melt-quenched amorphous InGaZnO4 (quench rate 3 K/ps), H atom (of a hydroxyl; nearest O at 1.026 and 1.47 Å; its O has Ga at 1.96 Å (which has 5 O), In at 2.40 Å (6 O), In at 2.53 Å (4 O), In at 2.57 Å (6 O)) at interstitial H (charge -1; as a hydroxyl; nearest metals In at 2.3 Å, Ga at 2.5 Å, In at 2.5 Å, Ga at 2.8 Å and Zn at 3.0 Å) by LAK on r2SCAN geometries (remark: such values missed their lab check, which had only other elements; a learned potential made the glass; metals trap two of the electrons, and in HSE06 such forms are almost never as stable as charge +1) -> ²H quadrupole coupling constant C_Q 0.130 MHz, η (EFG) 0.13